First-principles data

With PBEsol, we obtain for a nanosheet of tantalum diselenide (uniaxial ε = -3% along the shortest lattice translation) an average nearest-neighbour interatomic distance of 2.569 angstrom, an out-of-plane distance between the outermost atoms of 3.361 angstrom, a smallest first-neighbour distance of selenium of 2.569 angstrom, a longest Se–X distance (X = first-shell neighbor) of 2.594 angstrom and a resulting in-plane strain in the transverse direction of 0.954 %.

With LAK, we obtain for a nanosheet of Ge2SSe (uniaxial ε = +2% along the shortest lattice translation) (remark: doubtful) an electron affinity χ of 3.04 eV.

With PBEsol, we obtain for Ba2PbSnO6 in P4/mmm (-1% biaxial strain in the (001) plane) an atomic volume of 14.6 A^3/atom.

With r2SCAN, we obtain for Ga4PAs2Sb in P3m1 a lowest Γ-point phonon frequency excluding acoustic modes (imaginary reported as negative) of 43.49 cm^-1.

With MACE-MPA-0 (machine-learned potential), we obtain for Ni4GaAl7 in #160 a compression modulus of 106 GPa.

Calculations on MnSbPO5 in C2/m with PBE+U yield a lattice parameter along the a axis of 12.13 angstrom, a lattice parameter b of 5.422 angstrom, a unit cell dimension c of 6.545 angstrom and a β (conventional cell) of 110.1 degrees.

With PBE, we obtain for Cu6SnGe in #25 (+2% uniaxial strain parallel to [001]) a density of states N(E) averaged over approximately EF ± 0.2 eV of 0.288 states/eV per atom and a stress along the uniaxial loading direction (positive for tension) of 1.296 GPa.

Calculations on ZrNbN2 in #123 (-3.6% biaxial strain parallel to (110)) with PBE yield a strain along the (110) plane normal of 1.613 %.